DFT results

compound & space group & functional & result \\
\hline
ScRu2Si & P4/mmm & r2SCAN & scandium 3d occupation number per atom 1.9; occupied Sc 3d band center relative to the Fermi level -2.57 eV; ruthenium 4d occupation number per atom 7.5; occupied Ru 4d band center relative to the Fermi level -2.22 eV; silicon 3p occupation number per atom 2.7; occupied Si 3p band center relative to the Fermi level -3.89 eV \\
Br8CsH2V & P-1 & r2SCAN+rVV10 & bromine 4p occupation number per atom 5.3; mean energy of the filled bromine 4p states measured from the valence band edge -1.76 eV \\
GaHfRu2 & P4/mmm & r2SCAN & gallium 4p occupation number per atom 2.2; occupied Ga 4p band center relative to the Fermi level -3.27 eV \\
CsLiSO3·2H2O & Cm & r2SCAN & oxygen 2p occupation number per atom 5.0; mean energy of the filled oxygen 2p states measured from the valence band edge -3.84 eV \\
C9H5ClCrO3 & P212121 & r2SCAN+rVV10 & oxygen 2p occupation number per atom 4.5; mean energy of the filled oxygen 2p states measured from the valence band edge -6.10 eV; chlorine 3p occupation number per atom 5.0; mean energy of the filled chlorine 3p states measured from the valence band edge -3.91 eV \\
KCmO2 & R-3m & r2SCAN & potassium 3p occupation number per atom 5.9; mean energy of the filled potassium 3p states measured from the valence band edge -13.54 eV; number of electrons in occupied 6d states per curium atom 1.2; center of gravity of occupied Cm 6d states relative to the valence band edge Ev -2.92 eV; number of electrons in occupied 5f states per curium atom 7.1; center of gravity of occupied Cm 5f states relative to the valence band edge Ev -1.17 eV \\
Ag5F2 & C2/m & r2SCAN & silver 4d occupation number per atom 9.9; occupied Ag 4d band center relative to the Fermi level -4.00 eV; fluorine 2p occupation number per atom 5.7; occupied F 2p band center relative to the Fermi level -4.50 eV \\
La5Ta2O12 & C2/m & r2SCAN & oxygen 2p occupation number per atom 4.8; mean energy of the filled oxygen 2p states measured from the valence band edge -4.66 eV \\
KO12P4Sm & C2/c & r2SCAN & oxygen 2p occupation number per atom 5.0; mean energy of the filled oxygen 2p states measured from the valence band edge -2.84 eV \\
Cu4LaPd & P-6m2 & r2SCAN & copper 3d occupation number per atom 9.7; occupied Cu 3d band center relative to the Fermi level -3.13 eV \\
C5H4N2O7U & P21/c & r2SCAN+rVV10 & oxygen 2p occupation number per atom 4.6; mean energy of the filled oxygen 2p states measured from the valence band edge -2.66 eV; nitrogen 2p occupation number per atom 3.3; mean energy of the filled nitrogen 2p states measured from the valence band edge -4.48 eV; hydrogen 1s occupation number per atom 0.5; mean energy of the filled hydrogen 1s states measured from the valence band edge -6.48 eV \\
Li2Se4SmTm & P2/m & r2SCAN & samarium 5d occupation number per atom 1.9; thulium 5d occupation number per atom 1.8; selenium 4p occupation number per atom 4.9; mean energy of the filled selenium 4p states measured from the valence band edge -1.87 eV \\
C10H6CuN4O4 & P21/c & r2SCAN+rVV10 & copper 3d occupation number per atom 9.2; mean energy of the filled copper 3d states measured from the valence band edge -2.29 eV; carbon 2p occupation number per atom 2.2; mean energy of the filled carbon 2p states measured from the valence band edge -5.71 eV; oxygen 2p occupation number per atom 4.7; mean energy of the filled oxygen 2p states measured from the valence band edge -3.79 eV \\
Hf2ZrNi3PdAs4 & Pm & r2SCAN & palladium 4d occupation number per atom 9.1; occupied Pd 4d band center relative to the Fermi level -4.02 eV; arsenic 4s occupation number per atom 1.5; occupied As 4s band center relative to the Fermi level -12.29 eV; arsenic 4p occupation number per atom 3.8; occupied As 4p band center relative to the Fermi level -4.47 eV \\
AlK3P2 & P-1 & r2SCAN+rVV10 & potassium 3p occupation number per atom 6.0; mean energy of the filled potassium 3p states measured from the valence band edge -14.76 eV; aluminum 3p occupation number per atom 1.9; phosphorus 3p occupation number per atom 4.4; mean energy of the filled phosphorus 3p states measured from the valence band edge -1.59 eV \\
CaIn2Sn2 & Cmcm & r2SCAN & tin 5p occupation number per atom 2.7; occupied Sn 5p band center relative to the Fermi level -2.60 eV \\
Ba2LaMg9 & R-3m & r2SCAN & barium 5p occupation number per atom 6.0; occupied Ba 5p band center relative to the Fermi level -13.99 eV; lanthanum 5d occupation number per atom 2.7; occupied La 5d band center relative to the Fermi level -1.10 eV; lanthanum 4f occupation number per atom 0.1; occupied La 4f band center relative to the Fermi level -0.68 eV \\
CaGaSn & P3m1 & r2SCAN & tin 5p occupation number per atom 3.2; occupied Sn 5p band center relative to the Fermi level -2.82 eV \\
Ba3YRh2O9 & P-3m1 & r2SCAN & oxygen 2p occupation number per atom 5.0; occupied O 2p band center relative to the Fermi level -3.05 eV \\
O6TeZn3 & C2/c & r2SCAN & oxygen 2p occupation number per atom 5.2; mean energy of the filled oxygen 2p states measured from the valence band edge -2.85 eV \\
C9H10O4 & P-1 & r2SCAN+rVV10 & carbon 2p occupation number per atom 2.6; mean energy of the filled carbon 2p states measured from the valence band edge -5.20 eV; hydrogen 1s occupation number per atom 0.6; mean energy of the filled hydrogen 1s states measured from the valence band edge -5.62 eV; oxygen 2p occupation number per atom 4.4; mean energy of the filled oxygen 2p states measured from the valence band edge -4.36 eV \\
LaNb2Ni9 & R-3m & r2SCAN & nickel 3d occupation number per atom 8.8; occupied Ni 3d band center relative to the Fermi level -2.10 eV \\
Tl2B2S5 & Cmcm & r2SCAN+rVV10 & thallium 6s occupation number per atom 1.9; mean energy of the filled thallium 6s states measured from the valence band edge -3.88 eV; thallium 6p occupation number per atom 0.9; boron 2p occupation number per atom 2.3; sulfur 3p occupation number per atom 4.3; mean energy of the filled sulfur 3p states measured from the valence band edge -3.07 eV \\
CuMnSe4Zn2 & I-42m & r2SCAN & selenium 4p occupation number per atom 5.0; occupied Se 4p band center relative to the Fermi level -2.93 eV \\